A neutral Sc-site vacancy in tetragonal Bi₂Sc₂Sr₂S [I4/mmm, No. 139] (vs. pure elements, 35 atoms/cell) was studied in r2SCAN+SOC (remark: doubtful: it includes the strain energy of another functional's geometry), where its E_f equals -0.2 eV.

Within r2SCAN+SOC, a neutral Si antisite on the Cu site in rhombohedral Cu₂BaSi [R3̄m, No. 166] (vs. pure elements, 32 atoms/cell) (remark: doubtful: it includes the strain energy of another functional's geometry) is found to have an E_f of 0.2 eV.

Within PBEsol, a neutral La antisite on the Ba site in tetragonal BiLaBa [I4/mmm, No. 139] (vs. pure elements, 30 atoms/cell) is found to have an E_f of 0.5 eV.

Within HSE06, a neutral Sb-site vacancy in triclinic Pt₅SrSb [P1̄, No. 2] (vs. pure elements, 42 atoms/cell) (remark: doubtful: it includes the strain energy of another functional's geometry) is found to have an E_f of 3.5 eV.

Within PET-MAD-S 1.6+D3(BJ) (machine-learned potential), a neutral Sb-site vacancy (site 4 of 6) in trigonal AlGaIn₄Sb₆ [P3m1, No. 156] (vs. pure elements, 36 atoms/cell) is found to have an E_f of 3.0 eV.

Within LDA, a neutral Sn antisite on the S site (site 1 of 5) in trigonal SnMo₃S₅Se₃ [P3m1, No. 156] (vs. pure elements, 36 atoms/cell) (remark: doubtful: it includes the strain energy of another functional's geometry) is found to have an E_f of 3.0 eV.

A neutral As-site vacancy in hexagonal RhSrAs [P6₃/mmc, No. 194] (vs. pure elements, 24 atoms/cell) was studied in HSE06 (remark: doubtful: it includes the strain energy of another functional's geometry), where its E_f equals 2.8 eV.

Within MACE-MPA-0 (machine-learned potential), the neutral O interstitial in tetragonal Al₆CuTa [P4/mmm, No. 123] (vs. pure elements, 32 atoms/cell) is found to have an E_f of -2.8 eV.

Within HSE06, a neutral Cu vacancy (13-fold site) in Au4Cu3 [I4/mmm] (35-atom cell, Cu-rich) (remark: doubtful: it includes the strain energy of another functional's geometry) is found to have an E_f of 0.6 eV.

Within PBEsol, a neutral Ge-site vacancy (site 2 of 15) in rhombohedral ordered Sn₀.₀₆₂₅Ge₀.₉₃₇₅ [R3m, No. 160] (tin-rich, 48 atoms/cell) (remark: doubtful) is found to have an E_f of 2.3 eV.

Within HSE06, a neutral P vacancy in BiP [P2/m] (32-atom cell, Bi-rich) (remark: doubtful: it includes the strain energy of another functional's geometry) is found to have an E_f of 1.6 eV.

Within PBEsol, a neutral In-site vacancy (next to 4 As) in trigonal ordered In₀.₅Ga₀.₅P₀.₂₅As₀.₇₅ [P3m1, No. 156] (vs. pure elements, 32 atoms/cell) (remark: doubtful) is found to have an E_f of 2.5 eV.

The neutral H interstitial in trigonal SnLiRbF₆ [P312, No. 149] (vs. pure elements, 27 atoms/cell) was studied in r²SCAN, where its E_f equals 1.7 eV.

Within MACE-MPA-0 (machine-learned potential), a neutral Zn-on-Mg antisite (site 2 of 2) in MgZnO2 [Cmmm] (24-atom cell, from the pure elements) is found to have an E_f of 2.9 eV.

A neutral In-site vacancy in tetragonal InNiRh₂B [P4/mmm, No. 123] (vs. pure elements, 30 atoms/cell) was studied in HSE06 (remark: doubtful: it includes the strain energy of another functional's geometry), where its E_f equals 4.7 eV.

Within rVV10, a neutral Sb-site vacancy (site 2 of 4) in triclinic Bi₂Sb₄Se₄Te₅ [P1, No. 1] (vs. pure elements, 30 atoms/cell) is found to have an E_f of 1.7 eV.